Computed values

formula; case; theory; remark; result
(CH3)2NNH2(ads) → CH3N(CH2)NH2(ads) + H(ads) on Me-amd-precovered (2.5 nm⁻²) Rh(111); 1.57 nm² cell, Me-amd: N,N'-dimethylacetamidinate; harmonic transition-state theory on RPBE//rev-vdW-DF2; "may be too fast, as any rise to the separated fragments isn't counted; the reactant is unbound in this method, so this means little"; "log10 of the forward rate coefficient in s⁻¹ at 200 °C 6.6; log10 of the forward rate coefficient in s⁻¹ at 300 °C 7.7; log10 of the forward rate coefficient in s⁻¹ at 400 °C 8.5"
reaction Ru(EtCp)(dmpd)* → Ru(CH3C(CH)CHC(CH2)CH3)(EtCp)* + H* on Ru(10-15) precovered with 1.2 (EtCp) per nm²; 1.69 nm² cell, dmpd: 2,4-dimethylpentadienyl; harmonic transition-state theory on RPBE//rev-vdW-DF2; may be too fast, as any rise to the separated fragments isn't counted; "log10 of the forward rate coefficient in s⁻¹ at 200 °C 10.3; log10 of the forward rate coefficient in s⁻¹ at 300 °C 10.7; log10 of the forward rate coefficient in s⁻¹ at 400 °C 11.0; log10 of the reactive sticking probability at 300 °C, assuming no blocking by the layer -0.9"
reaction MoH2(EtCp)2* + O* → MoH2(EtCp)* + cyclo[C(CH2CH3)(O)CHCHCHCH]* on Mo(110) precovered with 9.1 O per nm²; periodic surface cell of 1.75 square nanometres; harmonic transition-state theory on RPBE//rev-vdW-DF2; "an adsorbate's ring lies on the surface, and has nearly left its metal; the barrier may be too low, as DFT didn't follow the whole path; DFT didn't follow the whole path; may be too fast, as any rise to the separated fragments isn't counted"; "log10(k_f/s⁻¹) at 200 °C, per site at unit coverages -10.0; log10(k_f/s⁻¹) at 300 °C, per site at unit coverages -6.2; log10(k_f/s⁻¹) at 400 °C, per site at unit coverages -3.5"
surface reaction (CH3)3CNH2(ads) → CH3C(CH2)(CH3)NH2(ads) + H(ads) on Ir(111) precovered with 1.9 ethylcyclopentadienyl groups per nm²; periodic surface cell of 1.61 square nanometres; harmonic transition-state theory on r²SCAN+rVV10//rev-vdW-DF2; "the same calculation in rev-vdW-DF2 missed its lab check on clean surfaces' barriers; may be too fast, as any rise to the separated fragments isn't counted"; "log10 of the forward rate coefficient in s⁻¹ at 200 °C 4.5; log10 of the forward rate coefficient in s⁻¹ at 300 °C 5.9; log10 of the forward rate coefficient in s⁻¹ at 400 °C 6.9"